First-principles data

PBE (216 sites) run on NV defect (q = −1) in 3C-SiC with Sn in three back positions and strain components of +2%, +2% and −2% finished: longitudinal zero-field splitting = 807.5 MHz, a_iso(¹³C) at C1 = 62.5 MHz, anisotropic HFCC b of ¹³C at C1 = 20.7 MHz